La2Ni4GaAl3 (space group P-4m2) was studied in HSE, where its energy of formation equals -0.56 eV per atom. MgCu5S5Se (space group P3m1, trigonal) was studied in HSE (remark: doubtful: it includes the strain energy of another functional's geometry), where its energy of formation equals -0.28 eV per atom. HfTi3C3Si (space group R3m, rhombohedral) was studied in MACE-MPA-0 (machine-learned potential), where its energy of formation equals -0.84 eV per atom. Cs2TiF2I4 (space group C2/m, monoclinic) was studied in r²SCAN, where its energy of formation equals -2.16 eV per atom. LaSc3As4Te4 (space group Pm, monoclinic) was studied in GGA-PBEsol, where its energy of formation equals -1.09 eV per atom. Within SevenNet-0+D3(BJ) (machine-learned potential), MgPSe3 (space group R-3) is found to have an energy of formation of -0.63 eV per atom. Within r²SCAN, ZrRh (space group Cmmm) is found to have an energy of formation of -0.82 eV per atom. Co2InGe (space group Fm-3m, cubic) was studied in RPA@PBEsol (remark: doubtful: it includes the strain energy of another functional's geometry), where its energy of formation equals 0.16 eV per atom. Within WC, Rb5AgAs2 (space group R-3m, rhombohedral) is found to have an energy of formation of -0.42 eV per atom. Within rVV10, C12H12Cl4N2Ni (space group P-1) is found to have an energy of formation of -0.26 eV per atom. CoPtCu5 (space group R3m, rhombohedral) was studied in GGA-PBEsol, where its energy of formation equals 0.04 eV per atom. InAl3As2P2 (space group Pm, monoclinic) was studied in r²SCAN, where its energy of formation equals -0.60 eV per atom.